Calculated properties

Crystal  Symmetry  System  Functional  Net moment [μB/atom]  measured
NiSnNb<sub>2</sub>O<sub>8</sub>  C2/m  +1% (001) biaxial strain  PBE+U  0.17  -
VAu<sub>4</sub>  I4/m  -  DFT-LDA  0.35  saturation moment per atom = 0.184 μB (Ni4Mo type)